Calculated properties

BaP₁₀ (barium phosphide) (space group #36) by HSE06 → formation energy -0.3 eV/atom
Cu₂ScO₄ (copper scandium oxide) (space group #15), compare: mixture by PBEsol against the same mixture relaxed again → energy in PBEsol above the mixture of its competing phases -5 meV per atom